DFT results

the reaction CH2CNCH* + O* → CHCNCH* + OH* on Ir(111) by optB88-vdW//rev-vdW-DF2 (remark: the same calculation in rev-vdW-DF2 missed its lab check) -> E_act vs. separately adsorbed reactants 1.19 eV
reaction of adsorbed H₂ with adsorbed Br to give adsorbed HBr and adsorbed H on the Al-terminated (110) surface of Al₃Ti by optB88-vdW//rev-vdW-DF2 (remark: the same calculation in rev-vdW-DF2 missed its lab check; DFT didn't follow the whole path) -> E_act vs. separately adsorbed reactants 1.41 eV
reaction CHCHCH(O)CHCCC* + O* → CCHCH(O)CHCCC* + OH* on the Ru(101̄1) surface by r²SCAN+rVV10//rev-vdW-DF2 (remark: the same calculation in rev-vdW-DF2 missed its lab check; a much lower path may exist) -> E_act vs. separately adsorbed reactants 1.76 eV
elementary step Si₂H₆* + F* ⟶ SiH₃SiH₂* + HF* on F-precovered Mo(110) at 7.1 F per nm², surface cell area 1.12 nm² by rev-vdW-DF2 (remark: this method missed its lab check on clean surfaces' barriers; the layer rearranges into a higher form than its reference, and a lower one may exist; an adsorbate has partly split; an adsorbed state may be short-lived; it may split as it lands) -> E_act vs. separately adsorbed reactants 1.66 eV